With HSE06 ΔSCF on r2SCAN+rVV10 geometries, we obtain for an N atom (bonded to 2 H and C, and to Hf of the surface; donating an H bond to O) of intact adsorbed aniline on a-HfO₂ functionalized with OH at 6.7 groups/nm² (0.84 nm⁻² coverage) (remark: not checked against measurements; one small patch, and a learned potential made the glass) a core-level N 1s binding-energy shift (relative to N bonded to 2 H and C in gaseous aniline) of -0.89 eV. With HSE06 on r2SCAN geometries, we obtain for a Ga atom (neighbours O at 1.85, 1.85 and 1.86 Å; nearest metal Zn at 3.06 Å; 1.83 Å from the defect) with the most spin in its sphere at an O vacancy (charge +1; the missing O was bonded to 1 In, 2 Ga and 1 Zn; nearest metals Ga at 1.8 Å, In at 2.4 Å, Ga at 2.4 Å, Zn at 2.4 Å and Ga at 3.5 Å) in amorphous phase of In-Ga-Zn-O with 1:2:1 cation stoichiometry (remark: not checked against measurements; a learned potential made the glass; this method's Ga and In couplings were 30 to 70% too small in two measured radicals; the isotropic part lacks core polarization; this form is never the stable one in HSE06) an isotropic ⁶⁹Ga hyperfine coupling of 2085 MHz, a principal ⁶⁹Ga hyperfine value (smallest in size) of 2012 MHz, a principal ⁶⁹Ga hyperfine value (middle in size) of 2012 MHz and a principal ⁶⁹Ga hyperfine value (largest in size) of 2232 MHz. With r2SCAN+rVV10, we obtain for a free-standing (001) slab of tetragonal (P42/nmc) ZrO₂ with 6 cation layers (each surface loses 1 O per 26 Å² cell and gains 2 Cl per O lost, hkl referred to a 3.6 × 3.6 × 5.2 Å cell) (remark: not checked against measurements; it may have no barrier to the lower form; only metastable) a surface energy (mean of both faces, relative to the crystal and free HCl and H2O at 0 K) of 1.33 J/m2, an energy relative to the bulk monoclinic (P21/c) phase and free HCl and H2O at 0 K of 419.2 meV per cation, an energy change from the bare film (per O replaced by 2 Cl, taking up HCl and giving off H2O, negative if favorable) of -0.510 eV, an energy above the lowest structure found for this film of 169 meV per cation, a magnitude of the difference between its faces' vacuum levels of 0.00 eV and a change in ionisation energy from the bare film (from the bulk band edge, mean of both faces) of 1.30 eV. With RPBE on r2SCAN geometries, we obtain for Si diffusing by the vacancy mechanism in niobium mononitride (P6̄m2) (N-site substitutional–vacancy pair, vacancy also on the N site) (remark: the same calculation in r2SCAN missed its lab check) an activation energy of diffusion at a fixed vacancy concentration of 2.94 eV.